Computed values

Q: What does DFT (LDA) give for Hf3SiO8 (Amm2) (remark: doubtful: it includes the strain energy of another functional's geometry)?
A: The formation energy per atom is -3.60 eV/atom.

Q: What does DFT-PBEsol give for ordered In0.4Ga0.6P (R3m)?
A: The atomic volume is 22.2 Å3/atom.

Task: estimate the PBEsol+U result for cadmium chromium sulfide thiospinel (spins antiparallel between neighbouring (001) planes) (remark: doubtful: it includes the strain energy of another functional's geometry).
Answer: energy relative to the FM-initialized state 61.08 meV per Cr atom

Q: What does PET-OMat-S (machine-learned potential) give for La4Y2O9 (C2/m) (-0.75% biaxial strain in the (001) plane)?
A: The atomic volume is 15.4 Å3/atom.